DFT results

* Al3Sc (Pm-3m), free-standing 3.07 nm thick (111) film, 13 atomic layers, with 3.5 N atoms/nm² adsorbed in an ordered layer on the top face, 300 K, current along [10-1]: PBEsol on rescaled r2SCAN geometries (remark: not checked against measurements) Sharvin conductance per unit width with E_F shifted by -0.2 eV 14.3 G₀/nm, Sharvin conductance per unit width with E_F shifted by -0.1 eV 14.1 G₀/nm, Sharvin conductance per unit width with E_F shifted by +0.1 eV 14.0 G₀/nm, Sharvin conductance per unit width with E_F shifted by +0.2 eV 14.0 G₀/nm
* tantalum mononitride (P-6m2), free-standing 1.17 nm thick (11-20) film, 8 atomic layers, 300 K, current along [1-100]: PBEsol on rescaled r2SCAN geometries (remark: not checked against measurements; functionals differ widely on its moments) Sharvin conductance per unit width with E_F shifted by -0.2 eV 4.29 G₀/nm, Sharvin conductance per unit width with E_F shifted by -0.1 eV 4.25 G₀/nm, Sharvin conductance per unit width with E_F shifted by +0.1 eV 4.23 G₀/nm, Sharvin conductance per unit width with E_F shifted by +0.2 eV 4.15 G₀/nm
* moly disilicide (I4/mmm), free-standing 1.17 nm thick (001) film, 9 atomic layers, both faces Si-terminated and cut 1.29 Å above the next Mo layer, with 9.7 O atoms/nm² adsorbed in an ordered layer on the top face, 300 K, current along [010]: PBEsol on rescaled r2SCAN geometries (remark: not checked against measurements; partly reconstructed from the ideal cut) Sharvin conductance per unit width with E_F shifted by -0.2 eV 4.90 G₀/nm, Sharvin conductance per unit width with E_F shifted by -0.1 eV 3.47 G₀/nm, Sharvin conductance per unit width with E_F shifted by +0.1 eV 5.14 G₀/nm, Sharvin conductance per unit width with E_F shifted by +0.2 eV 6.15 G₀/nm
* aluminium (Fm-3m), free-standing 1.2 nm thick (100) film, 6 atomic layers, 300 K, current along [001]: PBEsol on rescaled r2SCAN geometries (remark: not checked against measurements) Sharvin conductance per unit width with E_F shifted by -0.2 eV 21.2 G₀/nm, Sharvin conductance per unit width with E_F shifted by -0.1 eV 22.2 G₀/nm, Sharvin conductance per unit width with E_F shifted by +0.1 eV 23.5 G₀/nm, Sharvin conductance per unit width with E_F shifted by +0.2 eV 23.9 G₀/nm
* molybdenum monophosphide (P-6m2), free-standing 0.48 nm thick (0001) film, 3 atomic layers, both faces P-terminated, 300 K, current along [11-20]: PBEsol + non-self-consistent spin-orbit coupling on rescaled r2SCAN geometries (remark: not checked against measurements; a lower magnetic state may have been missed) Sharvin conductance per unit width with E_F shifted by -0.2 eV 7.88 G₀/nm, Sharvin conductance per unit width with E_F shifted by -0.1 eV 7.31 G₀/nm, Sharvin conductance per unit width with E_F shifted by +0.1 eV 7.89 G₀/nm, Sharvin conductance per unit width with E_F shifted by +0.2 eV 7.31 G₀/nm
* tungsten monocarbide (P-6m2), free-standing 1.26 nm thick (10-10) film, 10 atomic layers, unlike faces with the top one C-terminated, 300 K, current along [1-210]: RPBE on rescaled r2SCAN geometries (remark: not checked against measurements; functionals differ widely on its moments) Sharvin conductance per unit width with E_F shifted by -0.2 eV 14.4 G₀/nm, Sharvin conductance per unit width with E_F shifted by -0.1 eV 13.5 G₀/nm, Sharvin conductance per unit width with E_F shifted by +0.1 eV 10.6 G₀/nm, Sharvin conductance per unit width with E_F shifted by +0.2 eV 8.58 G₀/nm
* Au (Fm-3m), free-standing 4.05 nm thick (111) film, 17 atomic layers, 300 K, current along [1-21]: PBEsol + non-self-consistent spin-orbit coupling on rescaled r2SCAN geometries (remark: not checked against measurements) Sharvin conductance per unit width with E_F shifted by -0.2 eV 42.7 G₀/nm, Sharvin conductance per unit width with E_F shifted by -0.1 eV 43.2 G₀/nm, Sharvin conductance per unit width with E_F shifted by +0.1 eV 44.0 G₀/nm, Sharvin conductance per unit width with E_F shifted by +0.2 eV 44.2 G₀/nm
* vanadium disilicide (P6_222), free-standing 0.21 nm thick (0001) film, 1 atomic layer, 300 K, current along [10-10]: r2SCAN (remark: not checked against measurements; magnetic here, unlike the bulk, perhaps spuriously) width-normalized ballistic conductance 3.85 G₀/nm, G_ballistic/A 1.42 ×10¹⁵ S/m², ballistic G/A as a fraction of the bulk value 3.53, σ/σ_bulk (same constant τ) 13.4, majority-spin ballistic conductance fraction G_maj/(G_maj + G_min) 40 %
* iridium (Fm-3m), free-standing 1.78 nm thick (111) film, 8 atomic layers, with 7.8 O atoms/nm² adsorbed in an ordered layer on the top face, 300 K, current along [10-1]: PBEsol + non-self-consistent spin-orbit coupling on rescaled r2SCAN geometries (remark: not checked against measurements) width-normalized ballistic conductance 29.0 G₀/nm, G_ballistic/A 1.27 ×10¹⁵ S/m², ballistic G/A as a fraction of the bulk value 0.653, σ/σ_bulk (same constant τ) 0.440, ballistic conductance normalised by that of the bare film for the same transport direction 0.768
* cobalt disilicide (Fm-3m), free-standing 1.77 nm thick (100) film, 13 atomic layers, both faces Si-terminated, 300 K, current along [011]: PBEsol on rescaled r2SCAN geometries (remark: not checked against measurements) width-normalized ballistic conductance 19.5 G₀/nm, G_ballistic/A 0.852 ×10¹⁵ S/m², ballistic G/A as a fraction of the bulk value 1.06, σ/σ_bulk (same constant τ) 0.930
* CuAl2 (I4/mcm), free-standing 0.8 nm thick (100) film, 8 atomic layers, both faces Al-terminated and cut 1.09 Å above the next Al layer, with 3.5 F atoms/nm² adsorbed in an ordered layer on the top face, 300 K, current along [001]: r2SCAN (remark: not checked against measurements) Sharvin conductance per unit width with E_F shifted by -0.2 eV 7.59 G₀/nm, Sharvin conductance per unit width with E_F shifted by -0.1 eV 7.78 G₀/nm, Sharvin conductance per unit width with E_F shifted by +0.1 eV 6.85 G₀/nm, Sharvin conductance per unit width with E_F shifted by +0.2 eV 7.10 G₀/nm
* Ru2Si (Pnma), free-standing 0.62 nm thick (001) film, 10 atomic layers, both faces Si-terminated and cut 0.24 Å above the next Ru layer, 300 K, current along [100]: RPBE on rescaled r2SCAN geometries (remark: not checked against measurements) Sharvin conductance per unit width with E_F shifted by -0.2 eV 5.10 G₀/nm, Sharvin conductance per unit width with E_F shifted by -0.1 eV 4.37 G₀/nm, Sharvin conductance per unit width with E_F shifted by +0.1 eV 6.01 G₀/nm, Sharvin conductance per unit width with E_F shifted by +0.2 eV 5.94 G₀/nm
* rhodium monosilicide (Pnma), free-standing 0.31 nm thick (010) film, 2 atomic layers, 300 K, current along [001]: PBEsol on rescaled r2SCAN geometries (remark: not checked against measurements; very sensitive to the Fermi level) width-normalized ballistic conductance 2.22 G₀/nm, G_ballistic/A 0.558 ×10¹⁵ S/m², ballistic G/A as a fraction of the bulk value 2.32, σ/σ_bulk (same constant τ) 2.33
* nickel monoaluminide (Pm-3m), free-standing 1.21 nm thick (110) film, 6 atomic layers, 300 K, current along [001]: RPBE on rescaled r2SCAN geometries (remark: not checked against measurements) width-normalized ballistic conductance 15.5 G₀/nm, G_ballistic/A 0.973 ×10¹⁵ S/m², ballistic G/A as a fraction of the bulk value 1.01, σ/σ_bulk (same constant τ) 0.849
* platinum (Fm-3m), free-standing 1.11 nm thick (110) film, 8 atomic layers, 300 K, current along [1-10]: PBEsol (remark: not checked against measurements) width-normalized ballistic conductance 26.3 G₀/nm, G_ballistic/A 1.84 ×10¹⁵ S/m², ballistic G/A as a fraction of the bulk value 0.860, σ/σ_bulk (same constant τ) 0.691
* osmium (P6_3/mmc), free-standing 1.73 nm thick (0001) film, 8 atomic layers, 300 K, current along [1-100]: PBEsol + non-self-consistent spin-orbit coupling on rescaled r2SCAN geometries (remark: not checked against measurements) width-normalized ballistic conductance 28.5 G₀/nm, G_ballistic/A 1.28 ×10¹⁵ S/m², ballistic G/A as a fraction of the bulk value 1.17, σ/σ_bulk (same constant τ) 1.01
* nickel monosilicide (Pnma), free-standing 1.84 nm thick (010) film, 11 atomic layers, with 3.5 F atoms/nm² adsorbed in an ordered layer on the top face, 300 K, current along [001]: PBEsol on rescaled r2SCAN geometries (remark: not checked against measurements) width-normalized ballistic conductance 8.74 G₀/nm, G_ballistic/A 0.370 ×10¹⁵ S/m², ballistic G/A as a fraction of the bulk value 0.723, σ/σ_bulk (same constant τ) 0.445, ballistic conductance normalised by that of the bare film for the same transport direction 0.801
* niobium monoarsenide (I4_1md), free-standing 1.18 nm thick (001) film, 8 atomic layers, unlike faces with the top one Nb-terminated, with 8.3 F atoms/nm² adsorbed in an ordered layer on the top face, 300 K, current along the more conductive in-plane <100> axis: PBEsol on rescaled r2SCAN geometries (remark: not checked against measurements) Sharvin conductance per unit width with E_F shifted by -0.2 eV 8.83 G₀/nm, Sharvin conductance per unit width with E_F shifted by -0.1 eV 8.75 G₀/nm, Sharvin conductance per unit width with E_F shifted by +0.1 eV 5.71 G₀/nm, Sharvin conductance per unit width with E_F shifted by +0.2 eV 3.71 G₀/nm
* titanium disilicide (Fddd), free-standing 0.64 nm thick (001) film, with a the shortest axis and c the longest, 3 atomic layers, with 5.1 Cl atoms/nm² adsorbed in an ordered layer on the top face, 300 K, current along [100]: r2SCAN (remark: not checked against measurements) width-normalized ballistic conductance 4.45 G₀/nm, G_ballistic/A 0.539 ×10¹⁵ S/m², ballistic G/A as a fraction of the bulk value 0.806, σ/σ_bulk (same constant τ) 0.369, ballistic conductance normalised by that of the bare film for the same transport direction 0.877
* ruthenium monoaluminide (Pm-3m), free-standing 1.05 nm thick (110) film, 5 atomic layers, with 7.9 N atoms/nm² adsorbed in an ordered layer on the top face, 300 K, current along [1-10]: PBEsol on rescaled r2SCAN geometries (remark: not checked against measurements; functionals differ widely on its moments) Sharvin conductance per unit width with E_F shifted by -0.2 eV 9.33 G₀/nm, Sharvin conductance per unit width with E_F shifted by -0.1 eV 8.24 G₀/nm, Sharvin conductance per unit width with E_F shifted by +0.1 eV 6.15 G₀/nm, Sharvin conductance per unit width with E_F shifted by +0.2 eV 4.91 G₀/nm
* molybdenum (Im-3m), free-standing 0.95 nm thick (100) film, 6 atomic layers, 300 K, current along [011]: RPBE on rescaled r2SCAN geometries (remark: not checked against measurements) Sharvin conductance per unit width with E_F shifted by -0.2 eV 13.7 G₀/nm, Sharvin conductance per unit width with E_F shifted by -0.1 eV 13.2 G₀/nm, Sharvin conductance per unit width with E_F shifted by +0.1 eV 11.0 G₀/nm, Sharvin conductance per unit width with E_F shifted by +0.2 eV 9.01 G₀/nm
* W (Im-3m), free-standing 0.67 nm thick (110) film, 3 atomic layers, with 7 Cl atoms/nm² adsorbed in an ordered layer on the top face, 300 K, current along [1-1-1]: RPBE on rescaled r2SCAN geometries (remark: not checked against measurements; the adsorbed atoms are so close that they probably repel and overlap) Sharvin conductance per unit width with E_F shifted by -0.2 eV 8.91 G₀/nm, Sharvin conductance per unit width with E_F shifted by -0.1 eV 8.47 G₀/nm, Sharvin conductance per unit width with E_F shifted by +0.1 eV 9.16 G₀/nm, Sharvin conductance per unit width with E_F shifted by +0.2 eV 8.56 G₀/nm
* IrAl (Pm-3m), free-standing 1.06 nm thick (110) film, 5 atomic layers, with 7.9 H atoms/nm² adsorbed in an ordered layer on the top face, 300 K, current along [1-10]: r2SCAN (remark: not checked against measurements) Sharvin conductance per unit width with E_F shifted by -0.2 eV 6.99 G₀/nm, Sharvin conductance per unit width with E_F shifted by -0.1 eV 6.31 G₀/nm, Sharvin conductance per unit width with E_F shifted by +0.1 eV 5.37 G₀/nm, Sharvin conductance per unit width with E_F shifted by +0.2 eV 5.12 G₀/nm
* copper (Fm-3m), free-standing 2.27 nm thick (111) film, 11 atomic layers, 300 K, current along [10-1]: r2SCAN (remark: not checked against measurements) Sharvin conductance per unit width with E_F shifted by -0.2 eV 33.8 G₀/nm, Sharvin conductance per unit width with E_F shifted by -0.1 eV 34.2 G₀/nm, Sharvin conductance per unit width with E_F shifted by +0.1 eV 34.9 G₀/nm, Sharvin conductance per unit width with E_F shifted by +0.2 eV 34.8 G₀/nm